{"formula": "barium arsenide BaAs", "sg": "C2/m, #12", "xc": "PET-OMAD-S (machine-learned potential)", "volume per atom [Å3/atom]": 32.2}
{"formula": "ordered WSe1.5Te0.5", "sg": "P3m1, #156", "xc": "DFT-LDA", "volume per atom [Å3/atom]": 20.7}
{"formula": "SnMgAsSb", "sg": "R3m, #160", "xc": "r2SCAN+D3(BJ)", "volume per atom [Å3/atom]": 30.3}
{"formula": "rubidium silver cadmium telluride RbAgCdTe2", "sg": "I-4m2, #119", "xc": "DFT (PBEsol)", "volume per atom [Å3/atom]": 31.0}
{"formula": "intermetallic Mg6Pd2Ga", "sg": "P-3m1, #164", "xc": "r2SCAN meta-GGA", "volume per atom [Å3/atom]": 18.0}
{"formula": "Pd2CuSn4", "sg": "R-3m", "xc": "DFT (PBEsol)", "volume per atom [Å3/atom]": 20.4}
{"formula": "ordered In0.75Ga0.25As0.25P0.25Sb0.5", "sg": "Cm, #8", "xc": "r2SCAN meta-GGA", "volume per atom [Å3/atom]": 29.4}
{"formula": "titanium platinum germanide TiPtGe", "sg": "P-62m, #189", "xc": "DFT (PBEsol)", "volume per atom [Å3/atom]": 15.4}
{"formula": "ordered In0.5Ga0.5S0.25Te0.25Se0.5", "sg": "Pm, #6", "xc": "HSE06+D3(BJ)", "volume per atom [Å3/atom]": 26.5}
{"formula": "potassium yttrium iodide K3YI6", "sg": "R-3, #148", "xc": "DFT (PBEsol)", "volume per atom [Å3/atom]": 46.2}
{"formula": "RbSbTe2", "sg": "R3m, #160", "xc": "r2SCAN+D4", "volume per atom [Å3/atom]": 37.3}
{"formula": "yttrium tantalum nitride YTaN2", "sg": "R-3m, #166", "xc": "HSE06 hybrid DFT", "volume per atom [Å3/atom]": 12.0}